Crystal  Symmetry  Theory  Result
Mn2PtPdNi2  P4/mmm, #123  PBEsol+DMFT  maximum PM-phase persistent d-shell moment 3.787 μB; highest instantaneous on-site magnetic moment of the d electrons 3.898 μB
Mg2CuAlS4  I-42m, #121  r2SCAN-L  computed bandgap 2.45 eV